## Al7P6Sb (space group Cm)
DFT (PBEsol) results
formation energy: -0.5 eV per atom

## monoclinic CuSnCl3 (space group Pm)
DFT (PBEsol) results
mean distance from the Cu site to its 5 nearest neighbours: 2.529 Å

## cubic HgSnBi2 (space group Fm-3m)
rev-vdW-DF2 results
remark: doubtful: it includes the strain energy of another functional's geometry
formation energy: 0.1 eV per atom

## tetragonal Ba2AlO4 (space group I4/mmm)
r²SCAN+D4 results
volume: 15 Å³ per atom